Crystal & Symmetry & Case & Functional & Remark & Result \\
\hline
Mo(PF3)6* on CH3-precovered Si-terminated t-MoSi2(112) (3.6 CH3 per nm²) & - & 1.65 nm² cell & rev-vdW-DF2 & - & d_max(Mo-P) within the adsorbate 2.37 Å; d_max(F-P) within the adsorbate 1.58 Å \\
free-standing rutile (P42/mnm) GeO2(101) slab with 6 cation layers & - & 2×1 cell, with 1 × (3 O replaced by 2 N) on each face per 46 Å² cell & LDA on r2SCAN+rVV10 geometries & not checked against measurements & surface formation energy (mean of both faces, relative to the crystal and free NH3 and H2O at 0 K) 2.7 J m⁻²; energy referenced to the bulk rutile-type (P42/mnm) phase and free NH3 and H2O molecules at 0 K 639.6 meV per cation; energy to replace 3 O of the bare film with 2 N, using NH3 and producing H2O (negative if favored) 2.054 eV; magnitude of the vacuum potential step across the slab 0.00 eV \\
A-type La2O3 & - & N(O), net spin 1 μB at charge 0 and 0 μB at charge -1 & HSE06 hybrid DFT & - & ΔQ (0/-1) 2.88 amu^½ Å; max. atomic displacement, 0/-1 0.08 Å \\
Ru & #194 & Cl-N pair (Cl off-centre on a vacant Ru site and interstitial N), 96-site supercell, 3.52 Å apart, sharing no host neighbours, Cl beside 3 Ru, N beside 6 Ru & r2SCAN meta-GGA & - & closest N-Ru contact 1.97 Å \\
wurtzite GaN & #186 & N(i)-Si(Ga), charge +1, spin 1/2, about Cs symmetry, nucleus: Si with 4 N at 1.69 to 1.78 Å, part of the defect, 2.61 Å from the atom with the most spin & DD-PBE0 on HSE06 geometries & - & net unpaired spin inside the atomic Voronoi polyhedron 0.031 electrons \\
H-terminated Si(001)-(2×1) & - & band of the Ge-B stretch of BH2 bonded to two Ge (the lower in wavenumber of 2 such; one mode per cell) at the reacting site after the step BH3(g) + H* → BH2* + H2(g) (at a surface Ge atom next to Ge), 2.4 nm² cell & DFT (PBEsol) & the product may have lower forms & mean bond distance of the stretching bonds 2.165 Å \\
a Si dangling bond (backed by two Si and one O) near the interface of SiO2 on Si(001) & - & 1.2 Å into the Si from interface 1, total charge 0, reaction: Si-H → bare Si + H on a nearby anion & HISS & one path at one site in one model; the same calculation in HSE06 missed its lab check & activation energy of the forward reaction 3.42 eV \\
cubic rocksalt (B1) AlN with strontium and hafnium substituting 4.17% and 4.17% of the cations, respectively & - & stress-free, one quasi-random Al44Sr2Hf2N48 cell & DFT (PBEsol) & the same calculation in HSE06 missed its lab check & calculated electronic band gap (counting any defect levels) 2.7 eV \\
V_O with NH added, near the amorphous HfO2/amorphous In2O3 interface & - & 1.3 Å into the amorphous In2O3 from interface 1 & HSE06 hybrid DFT & one site in one model; one charge is only metastable; the glass itself may hold the carrier; the passivant doesn't stay bonded at the defect; the defect moves or rebonds away from this site; a nearby site is lower; a lower state of another sort isn't counted; includes a wider rearrangement of the stack; an unsure charge correction; its depth differs with its charge; this method missed its lab check & E(+5/+4) − E_V, with E_V of amorphous In2O3 2.80 eV \\
amorphous In-Ga-Zn-O (In:Ga:Zn = 10:1:1) & - & In atom (bonded to 6 O; 3.64 Å from the defect) at an O vacancy with one H 2.5 Å away (charge -1; as H on metal; the missing O was bonded to 2 In and 1 Ga; the metals nearest to the vacant site are In at 1.4 Å, Ga at 1.6 Å, In at 2.2 Å, In at 3.2 Å and In at 3.5 Å) & r2SCAN meta-GGA & not checked against measurements; a learned potential made the glass; metals trap two of the electrons, and in HSE06 such forms are almost never as stable as charge +1; without the cell's charged background, about 0.2 eV higher per unit of positive charge; with the core hole its sign may differ & initial-state indium 1s core-electron binding energy minus its mean value in the film without defects -0.37 eV; initial-state In 1s core-level shift (CLS) from the same atom's binding energy in the pristine structure 0.09 eV \\
isolated Pt adatom on Mo(100) & - & - & RPBE & the same calculation in r2SCAN+rVV10 missed its lab check on metal adatoms & atomic adsorption energy with respect to the isolated atom (negative means binding) -5.917 eV \\
elementary step HCOOH* → HCOO* + H* on CH2CHCH2-covered Ir(211) with 1.8 preadsorbed CH2CHCH2 per nm² & - & 1.09 nm² cell & harmonic transition-state theory on optB88-vdW//rev-vdW-DF2 & the same calculation in rev-vdW-DF2 missed its lab check on clean surfaces' barriers; the barrier may be too low, as DFT didn't follow the whole path & log10 of the rate constant of the forward reaction in s⁻¹ at 200 °C 12.2; log10 of the rate constant of the forward reaction in s⁻¹ at 300 °C 12.5; log10 of the rate constant of the forward reaction in s⁻¹ at 400 °C 12.7; 300 °C reverse rate constant per site at unit coverages, log10(k/s⁻¹) 1.6 \\
amorphous In-Zn mixed oxide with a molar In-to-Zn ratio of 5:1 & - & O atom (bonded to 4 In; 2.51 Å from the defect) at interstitial H (charge +1; as a hydroxyl; nearest metals In at 2.6 Å, In at 2.6 Å, In at 2.6 Å, In at 2.8 Å and Zn at 2.8 Å) & HSE06 on r2SCAN geometries & such values missed their lab check; a learned potential made the glass; includes a lasting rearrangement of the glass; the sign means little, as η is near 1 & ¹⁷O quadrupolar coupling constant C_Q -1.55 MHz \\
O vacancy near the interface of SiO2 on Si3N4 (model 2) & - & 2.2 Å into the amorphous SiO2 from interface 1, at a site bonded to 2 Si & HSE06 hybrid DFT & one site in one model; this method missed its lab check & E(+2/0) − E_V, with E_V of amorphous Si3N4 0.16 eV; depth of the (+2/0) defect level below the conduction band edge of amorphous Si3N4 4.28 eV; E(+2/0) − E_V, with E_V of amorphous SiO2 2.88 eV; depth of the (+2/0) defect level below the conduction band edge of amorphous SiO2 4.59 eV; E(0/-1) − E_V, with E_V of amorphous Si3N4 4.13 eV; depth of the (0/-1) defect level below the conduction band edge of amorphous Si3N4 0.31 eV \\
a-Si3N4 with 4.3 NH2/nm² and 4.3 NH/nm² & - & etch step (*N)Si(OH)3 + H2O(g) + H2O(g) → *NH + H2O(g) + Si(OH)4(g) (H2O breaking the last Si-N back bond, with a second H2O as the proton's relay; once the site has reacted with 2 H2O), at the Si that starts bonded to O at 1.63, O at 1.64, O at 1.64 and N at 1.71 Å, whose 1.71 Å bond breaks, 1.16 nm² cell & rev-vdW-DF2//r2SCAN+rVV10 & r2SCAN+rVV10 missed its lab check on barriers; its edge-sharing tetrahedra may be unusually reactive; one patch of a glass that a learned potential made; one site of one small amorphous model; the surface is metastable, as it has a lower form & activation energy E_a with respect to the adsorbed reactant state 1.64 eV; saddle-point energy relative to the separated-reactant asymptote 0.47 eV; transition-state energy relative to the adsorbed products 1.59 eV; largest forward energy span between any two states of the reaction profile, including desorption 1.72 eV \\
hydrogen-passivated (2×1) reconstruction of the germanium (001) surface, outside the reaction site & - & reaction P(SiH3)3(g) → P(SiH3)2* + SiH3* (dissociative adsorption) at the two atoms of one dimer (bare Ge and bare Ge), 2.56 nm² cell & rev-vdW-DF2//r2SCAN+rVV10 & not checked against measurements & E_ads before reaction (negative = bound) -1.24 eV; overall reaction energy, from the separated reactants to the product -1.74 eV \\
pristine tungsten (110) substrate & - & C atom (bonded to H and 2 C, and to 3 W of the surface; one of 2 alike) of intact adsorbed MgCp2, coverage 0.88 per nm² & r2SCAN ΔSCF on r2SCAN+rVV10 geometries & its lab check passed, but had no case like this; partly dissociated, with a bond stretched by over 18% & C 1s core-level binding energy relative to E_F (calibrated against one experimental peak) 284.69 eV \\
Ti5Si3 & P63/mcm & F trapped at a vacancy of Ti, the lowest of the inequivalent Ti sites, F next to 5 Ti & PBEsol on rescaled r2SCAN geometries & not checked against measurements; includes the vacancy's move to another kind of site; a site further from the vacancy may bind it more & E_b of interstitial F to the vacancy (no ZPE, E_b > 0 for attraction) -0.10 eV; trapping energy of interstitial fluorine at the vacancy (positive if trapping is favourable, including r2SCAN zero-point energy) -0.10 eV \\
Cl substituting for Si at the coincidence interface of tetragonal MoSi2(110) with Ru(0001) & - & one solute atom per 1.24 nm², matched at 7:19 surface cells, rotated by 4.2°, Ru strained by 1.6% and 1.3% & RPBE & the same calculation in r2SCAN missed its lab check; an idealized interface, with no sites tried inside the Ru; the conductor would break within itself first & Rice-Wang strengthening energy per solute atom (positive = strengthening, negative = embrittling), solute remaining on the Ru surface -3.47 eV \\
freestanding (111)-oriented cubic fluorite CeO2 (Fm-3m) film 6 cation layers thick & - & 1×2 cell, bare, doped with 2 Gd for Ce and 1 O vacancy per 102 Å² cell, dopants in the middle layers & LDA on r2SCAN+rVV10 geometries & not checked against measurements & solution energy (taking up bixbyite Gd2O3 and giving off fluorite CeO2) 0.315 eV per Gd; unsigned change in vacuum-level step relative to the undoped film 0.10 eV \\
Nb4N3 & I4/mmm & B trapped at a vacancy of Nb, the lowest of the inequivalent Nb sites, B next to 5 Nb & PBEsol on rescaled r2SCAN geometries & not checked against measurements; a site further from the vacancy may bind it more & E_b of interstitial B to the vacancy (no ZPE, E_b > 0 for attraction) -0.11 eV; trapping energy of interstitial boron at the vacancy (positive if trapping is favourable, including r2SCAN zero-point energy) -0.10 eV \\
pristine bixbyite In2O3(111) & - & etch step F2(g) → F (on 1 In and 1 O) + F (on 2 In), with the surface's In-O parted (F2 breaking its F-F bond), 1.78 nm² cell & r2SCAN+rVV10 & - & calculated electronic gap of the starting thin slab model, counting surface states 1.39 eV; calculated bandgap of the thin slab with surface states in the adsorbed-product configuration 1.39 eV \\
Al3Nb & #139 & Mg diffusion via vacancies, on Al's site, paired with a vacancy of Al & r2SCAN meta-GGA & not checked against measurements; activation energies built on it missed their lab check & E_m in the (001) plane 1.17 eV; upper limit on the migration energy for diffusion in all three dimensions 1.55 eV; E_saddle,max (solute hops) − E_min (solute–vacancy pair) 0.93 eV \\
bare (001) surface of C54-TiSi2 & - & Si atom (bonded to 2 Cl, and to 2 Si and 2 Ti of the surface) of intact adsorbed SiCl2, coverage 0.64 per nm² & r2SCAN ΔSCF on r2SCAN+rVV10 geometries & not checked against measurements; the thin slab distorts; the surface is metastable, as it has a lower form; at best metastable, as a reacted form is lower & XPS chemical shift of Si 2p3/2 vs. Si bonded to 2 Cl in SiCl2(g) (adsorbate-free surface work function added) -4.98 eV; initial-state Si 2p3/2 binding energy shift (vs. Si bound to 2 Cl in gaseous SiCl2, work function of the adsorbate-free surface added) -1.06 eV; final-state (FS) term of the Si 2p3/2 CLS (ref. Si bound to 2 Cl in SiCl2 gas, adsorbate-free surface WF added) -3.92 eV \\